Computed values

r2SCAN on HSE06 geometries run on IGZO (InGaZnO4) (P2/m, monoclinic), pair made of antisite gallium on the zinc sublattice and a nitrogen dopant on an oxygen site (Ga_{Zn}–N_{O}), Ga and Zn ordered in rows, charge +1, spin 1/2, on the O site with 2 Ga and 2 Zn at a mean 2.03 Å, about Cs symmetry, nucleus: O with 2 Ga at 1.89 to 2.17 Å and 2 Zn at 1.96 to 1.99 Å, 2.79 Å from the atom with the most spin, mean of 2 alike (remark: the sign means little, as η is near 1) finished: ¹⁷O quadrupole coupling constant = 2.52 MHz
DD-PBE0 on HSE06 geometries run on HfSiO4 (I41/amd), vacancy of Si, charge +1, spin 3/2, about Cs symmetry, nucleus: O with 1 O at 1.31 Å and 2 Hf at 2.21 to 2.84 Å, 6.54 Å from the atom with the most spin (remark: this charge is never the stable one; a lower, rearranged state exists; the state is in doubt; the ground state is unsure; the sign means little, as η is near 1) finished: ¹⁷O quadrupole coupling constant = -14.0 MHz
r2SCAN on HSE06 geometries run on m-zirconia, carbon interstitial defect (C_{i}), charge -1, spin 1/2, about C1 symmetry, nucleus: O with 4 Zr at 2.13 to 2.34 Å, 2.62 Å from the atom with the most spin (remark: this charge is never the stable one) finished: ¹⁷O quadrupole coupling constant = -0.65 MHz, local spin population from Voronoi analysis = 0.021 electrons
r2SCAN on HSE06 geometries run on ordered Hf0.5Zr0.5O2 (Pc, monoclinic), pair made of an aluminum dopant on a zirconium site and a missing oxygen atom (Al_{Zr}–V_{O}), polar orthorhombic phase, Hf and Zr in alternate (001) planes, charge +2, spin 1/2, on the O site with 2 Hf and 2 Zr at a mean 2.19 Å, about C1 symmetry, nucleus: O with 2 Zr at 2.04 to 2.29 Å and 1 Hf at 2.07 Å, 2.61 Å from the atom with the most spin finished: ¹⁷O quadrupole coupling constant = 1.63 MHz, local spin population from Voronoi analysis = 0.079 electrons